Simulation summary

According to r2SCAN, D022 Al3Hf (D0_22 structure) (remark: not checked against measurements) has a SF,open/SF,total of 72 % and a relative Fermi surface area of closed hole-like pockets of 28 %.

At the r2SCAN level, intermetallic Ta3Be2 (P4/mbm, #127) (remark: not checked against measurements) shows a SF,open/SF,total of 82 % and a relative Fermi surface area of closed hole-like pockets of 18 %.

According to r2SCAN, L10 PtZn (remark: not checked against measurements) has a SF,open/SF,total of 48 % and a relative Fermi surface area of closed hole-like pockets of 52 %.

According to r2SCAN, intermetallic MgIn (P4/mmm, #123) (remark: not checked against measurements) has a SF,open/SF,total of 83 %, a closed electron pockets, proportion of FS area of 13 % and a relative Fermi surface area of closed hole-like pockets of 4 %.